Task: estimate the DFT-r2SCAN result for orthorhombic O5V2 [Pmmn] (+2.25% shear strain between [010] and [100]).
Answer: lowest optical phonon frequency at Γ (imaginary shown as negative) 66.67 cm-1, direction-averaged optical dielectric constant 5.011 and polarization-averaged long-wavelength refractive index 2.238
As measured, unstrained O5V2 (Pmmn) has an electronic permittivity of 4 and a refractive index of 2.42.

Q: What does SevenNet-0 (machine-learned potential) give for CaGaInS4 [P4/nbm]?
A: The lowest optical phonon frequency at Γ (imaginary shown as negative) is -30.05 cm-1.

Q: What does DFT-r2SCAN give for Li2MgSb2Zn [P-4m2]?
A: The lowest optical phonon frequency at Γ (imaginary shown as negative) is 71.13 cm-1.

Task: estimate the DFT-PBEsol result for AuFePd2 [P4/mmm].
Answer: lowest optical phonon frequency at Γ (imaginary shown as negative) 83.71 cm-1

Q: What does MACE-MPA-0 (machine-learned potential) give for LuO4Ta [I-4m2]?
A: The lowest optical phonon frequency at Γ (imaginary shown as negative) is 59.66 cm-1.

Q: What does DFT-r2SCAN give for CdO2Sr [P3121]?
A: The lowest optical phonon frequency at Γ (imaginary shown as negative) is 15.98 cm-1, the direction-averaged optical dielectric constant is 3.949 and the polarization-averaged long-wavelength refractive index is 1.987.

Task: estimate the DFT-PBEsol result for AlB2As3 [I-4m2] (at 2.5 GPa).
Answer: lowest optical phonon frequency at Γ (imaginary shown as negative) 94.92 cm-1, average κL at room temperature 82.99 W/(m·K), lattice thermal conductivity κ⊥ (normal to c) at room temperature 97.19 W/(m·K) and κl,avg (300 K, no isotope scattering) 84.37 W/(m·K)

Task: estimate the PBEsol+D3 result for AgIn2NaS4 [I-4].
Answer: lowest optical phonon frequency at Γ (imaginary shown as negative) 46.79 cm-1